Calculations on Zn2SnO4 (P4122) with Zr on 25% of the Sn sites (3.1×10²¹ cm⁻³) (periodic array of neutral dopants, at the undoped r2SCAN lattice, site symmetry 2) with r²SCAN (remark: not checked against measurements) yield a mean nearest-neighbor distance of Zr of 2.108 Å, a shortest nearest-neighbor distance of Zr of 2.017 Å, a longest nearest-neighbor distance of Zr of 2.202 Å, a displacement of Zr from the lattice site of 0.11 Å and a mean nearest-neighbor distance of the replaced atom in the undoped host of 2.076 Å.